Simulation summary

Task: estimate the rev-vdW-DF2//r²SCAN+rVV10 result for the ligand transfer F* + BCl3 → Cl* + BFCl2, which hands Cl to the added Zn atom (originally bonded to 5 F) on ZnF<sub>2</sub>(110) with one added ZnF<sub>2</sub> unit (1.65 nm² supercell) (remark: not checked against measurements; the product has a lower form).
Answer: overall reaction energy, separated reactants to separated products -0.77 eV and energy to desorb the gaseous product 0.59 eV

Task: estimate the HSE06 at r²SCAN's lattice result for the N-H pair (N<sub>O</sub>–H<sub>i</sub>) in hexagonal germanium dioxide (defect charge +1, C1 point symmetry).
Answer: H···A distance (A = nearest acceptor faced by the defect H, here O) 2.114 Å and d(N–H) at the defect 1.034 Å